{"formula": "hcp Ru(0001) / 4 atomic planes of bcc Nb(110) / hcp Ru(0001) junction", "case": "stack listed bottom to top, 11:9:11 surface unit cells, maximum strain 0.2%, twist between close-packed rows of successive crystals 5° then 5°", "xc": "r2SCAN meta-GGA", "remark": "an idealized interface", "out-of-plane separation Δz between adjacent Nb and upper Ru layers [Å]": 2.30, "separation of the closest Nb–Ru atom pair across the boundary between the Nb and the upper Ru [Å]": 2.55}